DFT results

r2SCAN gives Al in Fm3̄m (under a constant hydrostatic pressure of 4 GPa, in tension along [111], other stresses relaxed, stress and strain counted from the hydrostatic state) (remark: past the first instability in r2SCAN) a bond length d of the most stretched Al–Al pair at a tensile strain of 17.5% of 3.094 Å, a bond length d of the most stretched Al–Al pair at a tensile strain of 20% of 3.141 Å, a bond length d of the most stretched Al–Al pair at a tensile strain of 22.5% of 3.189 Å, a bond length d of the most stretched Al–Al pair at a tensile strain of 25% of 3.237 Å, a bond length d of the most stretched Al–Al pair at a tensile strain of 27.5% of 3.286 Å and a bond length d of the most stretched Al–Al pair at a tensile strain of 30% of 3.335 Å.
r2SCAN predicts that Al₂Pt in Fm3̄m (fluorite-type structure, in shear on (001) along [100], other stresses relaxed) has a bond length d of the most stretched Al–Al pair at a shear strain of 0% of 2.949 Å, a bond length d of the most stretched Al–Al pair at a shear strain of 1.4% of 2.975 Å, a bond length d of the most stretched Al–Al pair at a shear strain of 3.5% of 3.021 Å, a bond length d of the most stretched Al–Al pair at a shear strain of 7% of 3.128 Å and a bond length d of the most stretched Al–Al pair at a shear strain of 8.8% of 3.192 Å.
r2SCAN predicts that Al₃Ta in I4/mmm (D022 structure, in shear on (010) along [100], other stresses relaxed) has a bond length d of the most stretched Al–Al pair at a shear strain of 17.5% of 3.010 Å, a bond length d of the most stretched Al–Al pair at a shear strain of 21% of 3.081 Å, a bond length d of the most stretched Al–Al pair at a shear strain of 24.5% of 3.156 Å, a bond length d of the most stretched Al–Al pair at a shear strain of 28% of 3.235 Å and a bond length d of the most stretched Al–Al pair at a shear strain of 31.5% of 3.317 Å.